First-principles data

Calculations on Co_{Ti} in rutile TiO2 (charge -1, spin 2, about D2h symmetry, nucleus: Co with 6 O at 1.97 to 2.01 Å, part of the defect and with the most spin) with HSE06 (remark: transition-metal guests' couplings missed their lab check; the ground state is unsure; the orbital term is left out, and may be large) yield a ⁵⁹Co HFC principal value A_ii of least magnitude of -71.0 MHz, a principal component of A(⁵⁹Co) with intermediate magnitude of -200 MHz, a principal value of A(⁵⁹Co) with the largest absolute value of -229 MHz and a core contribution to the ⁵⁹Co Fermi-contact hyperfine constant of -210 MHz.
With r²SCAN with a full core hole, we obtain for an O atom (of a hydroxyl; neighbours Ga at 1.97 Å (which has 4 O), In at 2.16 Å (5 O), Zn at 2.35 Å (5 O); H at 0.994 Å; 0.99 Å from the defect) at interstitial H (charge +1; as a hydroxyl; nearest metals Ga at 2.3 Å, In at 2.5 Å, Ga at 2.8 Å, In at 2.9 Å and Zn at 3.0 Å) in amorphous In-Ga-Zn oxide (In:Ga:Zn = 5:1:3) (1 eV broadening, energy scale calibrated to ZnO's measured peak) (remark: such values missed their lab check; a learned potential made the glass; includes a lasting rearrangement of the glass) a X-ray absorption onset E_onset at the O K edge (0.25 Mb criterion) of 533.79 eV, an intensity-weighted mean energy of the O K-edge absorption (528–548 eV) of 539.37 eV, an O K-edge NEXAFS peak position (1st of 2) of 536.9 eV and a hν at the 2nd of 2 O K-edge absorption maxima of 539.6 eV.
With DD-r²SCAN, we obtain for Ta_{i} in α-Al2O3 in R-3c, No. 167 (most favourable atomic arrangement for each defect charge) (remark: the supercell may bias an open shell's anisotropy; not checked against measurements) a lowest eigenvalue of the elastic dipole tensor in charge state +1, with the Fermi level at the VBM (positive for lattice expansion) of 35.3 eV, an elastic dipole tensor, middle principal component, q = +1, E_F at VBM, positive if the defect expands the lattice of 35.3 eV and a highest elastic dipole principal value for the defect with charge +1, Fermi level at the top of the valence band (expansion positive) of 42.7 eV.
Calculations on the reaction Si-N + CH3OH → Si-OCH3 + H-N of one molecule with one Si-N bond in amorphous SiOCN with 11 at.% H (Si40O40N18C10H14 model) (at one 1.74 Å bond picked for a low transition state, with the attacked Si bonded to 1 O and 3 N, and the leaving N to 3 Si at angles of 110° and 115° to the bond, with the molecule beside it, before it reacts) with r²SCAN+rVV10 (remark: the glass is a bond-switching model) yield a net Bader charge of the silicon atom under attack of 3.14 e, a net Bader charge on the departing N of -2.31 e, a Bader effective charge of the O atom originating from the molecule of -1.17 e and a Bader charge q(H) of the transferred atom of 0.61 e.
With PBE0-D3(BJ)//ωB97X-D3(BJ), we obtain for HfF4 + SiH(CH3)3 → HfHF3 + SiF(CH3)3 (gas-phase ligand exchange) (remark: not checked against measurements) a heat of reaction ΔH at 298 K of 62.8 kJ/mol.
With ωB97M-V/SMD//B3LYP-D4, we obtain for the first intermediate in the aqueous cleavage of the Ge-N bond of GeF3-NH2 (a cluster model of the oxidised surface of a nitride of Ge) by F⁻ (3 further explicit waters, etchant at 1 mol/L, associative path; at this point: adduct) a Ge-N Wiberg bond order (bond to the leaving group) of 0.89, a net atomic charge of the germanium centre from intrinsic atomic orbitals of 1.82 e, an IAO charge q(N) of the leaving atom of -0.99 e and a bond order (Wiberg) of the new Ge–O linkage of 0.50.
Calculations on an H-occupied O vacancy in amorphous In-La oxide with In:La = 5:1 with HISS (remark: a learned potential made the glass; not checked against measurements; in r2SCAN it would probably ionise first at some sites) yield a σ of the lowest single-hop energy barrier over sites, metal-bound H → hydroxyl, charge +1 of 0.37 eV and a σ of the lowest single-hop E_m over sites (H transfer from metal to metal, charge +1) of 0.51 eV.
Calculations on As_{La} in rhombohedral perovskite LaAlO3 with HSE06 yield a ZPL position for hole capture by a center of charge -1 of 4.07 eV, a reorganisation energy λ for hole capture by a centre of charge -1 of 1.68 eV, a mean phonon energy E_ph for capture of a hole by the -1 charge state of 46 meV, a lower bound on the Huang–Rhys factor S for hole capture in charge state -1 of 36.7, a classical barrier ΔE_b for non-radiative hole capture in the -1 charge state of 0.85 eV and an emission peak energy for radiative hole capture in charge state -1 of 2.39 eV.
Calculations on antisite mixing between the sublattices of TiSi in Pnma, No. 62 (long-range order parameter S = 0.50 (S = 1 fully ordered, S = 0 fully random), ferromagnetic starting moments) with GGA-PBEsol (remark: the lattice partly rebuilt itself on relaxing; a cell changed shape, which a film might not allow; relaxed without spin) yield a density of 4.20 g/cm3 and a (V − V_perfect)/V_perfect at equal number of lattice sites (uncertainty ≥ 0.5 pp) of 3.5 %.
With rev-vdW-DF2, we obtain for Ni(CH3CH(CH2)NC(CH3)NCH(CH3)CH3) adsorbed on Ni/Si-terminated NiSi(010) (axes b < a < c) a net Bader charge of the adsorbate of -1.44 e, an adsorbate-induced work function change, one adsorbate per 1.73 nm² of -1.11 eV and a highest harmonic vibrational frequency of the adsorbate of 3154 cm⁻¹.
With r²SCAN+rVV10, we obtain for the band of the bend of CH bonded to two C and two Mo (mixed with the C-C stretch of CH bonded to two C and Mo; the highest in wavenumber of 7 such; one mode per cell) at the reacting site before the step C5H5* + H* → CpH (earlier: CpH dissociates at a bond to H) on adsorbate-free Mo(110) (cell covering 1.1 square nanometres) (remark: not checked against measurements) an absolute IR intensity A per cell (E-field perpendicular to the surface) of 0.0 km/mol.
Calculations on Ru(acac)2(CO)2(ads) → Ru(CH3C(O)CHC(CH2)O)(acac)(CO)2(ads) + H(ads) on B-precovered Ru(10-15) (10.6 B/nm²) (1.69 nm² cell, acac: acetylacetonate) with RPBE//rev-vdW-DF2 (remark: the search may have missed a lower arrangement of the layer) yield an apparent activation barrier, referenced to the gas-phase reactant of 0.61 eV.
With HSE06, we obtain for Zr_{Hf}–In_{Hf} in monoclinic HfO2 in P2_1/c, No. 14 (charge 0, spin 1/2, about C1 symmetry, nucleus: O with 2 Hf at 2.03 to 2.08 Å and 1 In at 2.09 Å, 2.72 Å from the atom with the most spin) a site-projected net spin of p character (PAW sphere) of 0.027 electrons.
Calculations on an O atom (in C5H5FeO3; bonded to 2 O) of the adsorbed product of the step O-Fe(C5H5)* + O3 → O-Fe(C5H5O3)* (earlier: FeCp2 binds at O-H and loses Cp as CpH) on α-cristobalite SiO2(101) surface with 4.9 single silanol groups per nm² (at a coverage of 0.61/nm²) with HSE06 ΔSCF on r²SCAN+rVV10 geometries (remark: its lab check passed, but had no case like this; the product may have lower forms; less sure, as electrons probably drifted into a level that the hole pulls down) yield an E_B(O 1s) (adsorbate-free surface E_vac = 0, calibrated to one experimental line) of 540.42 eV and an O 1s chemical shift referenced to the substrate's own O 1s line of 2.47 eV.
With HSE06 on r²SCAN geometries, we obtain for an O atom (neighbours Zn at 1.90 Å (which has 4 O), Zn at 1.95 Å (4 O), In at 2.00 Å (4 O); 2.76 Å from the defect) at an O vacancy holding one H (charge 0; as H on metal; the missing O was bonded to 3 In; nearest metals In at 2.0 Å, In at 2.0 Å, In at 2.3 Å, Zn at 2.8 Å and Zn at 3.0 Å) in amorphous mixed oxide of indium, gallium and zinc in the atomic proportions 4:2:3 (remark: not checked against measurements; a learned potential made the glass; it may ionize in a larger cell; this form is never the stable one in HSE06) a ¹⁷O isotropic hyperfine coupling constant of -27.0 MHz, a ¹⁷O HFC tensor principal value of least magnitude of -13.4 MHz, an intermediate-magnitude principal component of the oxygen-17 hyperfine interaction of -14.2 MHz and a largest-magnitude principal component of the oxygen-17 hyperfine interaction of -53.2 MHz.
With HSE06, we obtain for a vacant O site near the boundary between a nitrided SiO2 film and the polar faces of the 4H polytype of SiC (5.6 Å into the amorphous SiO2 from interface 1, the Si face, (0001), of 4H-SiC against nitrided SiO2, total charge 0, reaction: Si-Si + H2O → Si-OH + H-Si) (remark: one path at one site in one model; may include a change elsewhere in the stack; not checked against measurements) an initial-state energy, E_IS, with the lone neutral site and H2O in the gas phase as the energy zero of -0.03 eV, an E_TS − E(site⁰) − E(H2O, gas) of 1.03 eV and a final-state energy, E_FS, with the bare neutral site and H2O in the gas phase as the energy zero of -2.33 eV.
Calculations on OH on clean Ni(100) (non-dissociative adsorption, θ = 1.04 nm⁻²) with r²SCAN+rVV10 (remark: this method missed its lab check) yield an electronic adsorption energy ΔE_ads, exothermic negative of -4.05 eV.
With transition-state theory on RPBE//r²SCAN+rVV10, we obtain for the reaction SiCl4 → SiCl3* + Cl* (dissociative adsorption) on bare Al(111) (1.10 nm² cell) (remark: r2SCAN+rVV10 missed its lab check on barriers) a log10 of the reaction rate per free site in s⁻¹ from the gas at 1 Torr and 100 °C of -15.2, a log10 of the reaction rate per free site in s⁻¹ from the gas at 1 Torr and 200 °C of -11.5, a log10 of the reaction rate per free site in s⁻¹ from the gas at 1 Torr and 300 °C of -9.1 and a log10 of the reaction rate per free site in s⁻¹ from the gas at 1 Torr and 400 °C of -7.4.
With LC-ωPBE-D3(BJ)/SMD//B3LYP-D4, we obtain for Ge–O bond cleavage in GeF3-OSiH3 (a cluster model of SiGe oxide) by HF and H3O⁺ in aqueous solution (3 more waters included explicitly, 1 mol dm⁻³ etchant with its components already associated, proceeds associatively) (remark: this method missed its lab check; the vibrations don't confirm a saddle) a Δ‡G at 25 °C (greatest increase from the reactants or any preceding local minimum) of 34.5 kJ/mol and a decadic logarithm of the Eyring–Polanyi rate per bond in s⁻¹ at 25 °C with the pre-formed etchant complex at 1 mol dm⁻³ of 6.7.
Calculations on decomposition of Ir(CH2CHCH)* to Ir* + CH2CHCH* on Al/Ir-terminated IrAl(110) pre-dosed with 5.9 Al(CH3) per nm² (1.02 nm² of surface per periodic cell) with RPBE//rev-vdW-DF2 (remark: this method puts whole depositions too far uphill; the layer rearranges into a higher form than its reference, and a lower one may exist; an adsorbed state may be short-lived) yield a surface reaction energy ΔE, each adsorbate in its own cell of 0.76 eV.
With r²SCAN on HSE06 geometries, we obtain for O_{N}–Ca_{Al} in wurtzite AlN (charge +1, spin 1/2, about C1 symmetry, nucleus: Al with 4 N at 1.86 to 1.94 Å, 1.94 Å from the atom with the most spin) an aluminum-27 nuclear quadrupole coupling eQV_zz/h of 8.54 MHz and a net spin within the atom's Voronoi cell of -0.003 electrons.
With RPBE on rescaled PBEsol geometries, we obtain for a free-standing 0.79 nm thick (0001) film of Co in P63/mmc (4 atomic layers, with 9.6 N atoms/nm² adsorbed in an ordered layer on the top face) (remark: a lower magnetic state may have been missed) a max. site magnetic moment of 1.76 μB, a lowest signed atom-resolved magnetic moment (positive along the largest moment) of -0.04 μB and a sum of local magnetic moments per 9-atom cell of 12.10 μB.
With DD-r²SCAN, we obtain for Cu on Y's site in cubic Y2O3 in Ia-3 (on the Y site with 6 O neighbours at a mean 2.28 Å, net spin 1 μB at charge +1 and 2 μB at charge 0, in a metastable form at charge +1) (remark: may be a broken-symmetry spin state; such values missed their lab check) an emission linewidth at 0 K for electron capture by the +1 charge state of 0.53 eV.
Calculations on fluorine trapped by the zirconium vacancy in ZrC in Fm-3m, No. 225 (F in V_Zr (5 Zr, 2 C nearby), displaced host C, solution energy with vacancy formation, F from HF, H2 released, μ_Zr = elemental Zr) with RPBE on rescaled r²SCAN geometries (remark: not checked against measurements) yield a dissolution energy neglecting zero-point vibrations of 5.20 eV and a heat of solution with the ZPE correction calculated in r2SCAN of 5.14 eV.
With DD-RSH-CAM, we obtain for Gd on Al's site in AlSb in F-43m (remark: a charge may not be stable; a further charge may be stable) a most positive stable charge of 2 e and a q_min (lowest stable charge state) of -1 e.
With RPBE, we obtain for a single Co adatom on one layer of pseudomorphic Ir on Cu(111) (remark: not checked against measurements; probably depends on the cell's size; the added element's arrangement is assumed) an activation energy for adatom hopping along the easiest direction of 0.260 eV.
With HSE06 ΔSCF on r²SCAN geometries, we obtain for an O atom (neighbours In at 2.16 Å (which has 5 O), In at 2.21 Å (5 O), In at 2.32 Å (5 O), Zn at 2.48 Å (5 O); 1.65 Å from the defect) at an O vacancy (charge +2; the missing O was bonded to 3 In and 1 Zn; nearest metals In at 2.0 Å, Zn at 2.3 Å, In at 2.4 Å, In at 2.7 Å and In at 3.5 Å) in amorphous indium-zinc oxide (1:3 In:Zn) (remark: not checked against measurements; a learned potential made the glass; includes a lasting rearrangement of the glass; without the cell's charged background, about 0.2 eV higher per unit of positive charge) an O 1s core-level binding energy shift relative to the O average in the defect-free film of -0.12 eV.
Calculations on V_{O}–Ti_{Zr} in monoclinic ZrO2 (most favourable atomic arrangement for each defect charge) with HSE06 (remark: the supercell may bias an open shell's anisotropy; not checked against measurements) yield a lowest eigenvalue of the elastic dipole tensor in charge state 0 (positive for lattice expansion) of -8.2 eV, a second-largest principal component of the elastic dipole tensor for charge state 0 (positive if the defect expands the lattice) of -5.1 eV and a largest principal value of the elastic dipole tensor in charge state 0 (positive for lattice expansion) of -3.1 eV.
With r²SCAN+rVV10 on rev-vdW-DF2 geometries, we obtain for an ordered monolayer of the sulfonic acid C8H18O3S (R-SO3H → RSO3* + ½ H2, R = octyl) on bare Ir(111) substrate (Γ = 5.24 molecules nm⁻², 1/cell) (remark: not checked against measurements; a thicker slab probably binds a little more strongly) an average reaction energy per adsorbate (uncoated surface and gas as reference, negative = favourable) of -1.72 eV.
With HSE06, we obtain for O-vacancy defect near the interface between GeO2 and Ge(001) (d = 4.8 Å from interface 1 into a-GeO2, local coordination 2 × Ge) (remark: one site in one model) a net magnetic moment (spin only) in charge state -1 of 1 μB, a shortest distance between Ge atoms on opposite sides of the vacancy, charge state -1 of 2.79 angstrom and a Hirshfeld spin moment of the Ge atom carrying the most spin, charge state -1 of 0.33 μB.
Calculations on CdTe in F-43m (in biaxial tension in (100), equal strains in the plane, free along its normal) with r²SCAN yield a d(Cd–Te) of the most stretched bond at biaxial strain ε = 0% of 2.838 angstrom, a d(Cd–Te) of the most stretched bond at biaxial strain ε = 0.8% of 2.843 angstrom, a d(Cd–Te) of the most stretched bond at biaxial strain ε = 2% of 2.851 angstrom, a d(Cd–Te) of the most stretched bond at biaxial strain ε = 4% of 2.863 angstrom, a d(Cd–Te) of the most stretched bond at biaxial strain ε = 6% of 2.876 angstrom and a d(Cd–Te) of the most stretched bond at biaxial strain ε = 8% of 2.890 angstrom.
With optB88-vdW//rev-vdW-DF2, we obtain for Al(CH3CH(CH2)CH3)(Me-amd) adsorbed on Al/Cu-terminated θ-CuAl2(101) (Me-amd: N,N'-dimethylacetamidinate) (remark: the same calculation in rev-vdW-DF2 missed its lab check) a ΔE_form (ref. Al(s), CH4(g), NH3(g), H2(g)) of 4.22 eV.